First-principles data

| Formula | Symmetry | Case | Method | Remark | ∠Si–H–Zr [degrees] |
|---|---|---|---|---|---|
| ZrSiO$_4$ | I4$_1$/amd | oxygen-site vacancy neighboring an interstitial hydrogen atom, charge +1, Cs symmetry, atom: the defect's H, with 1 Si and 1 Zr as neighbours | DFT-r2SCAN | the H fills the vacancy | 160 |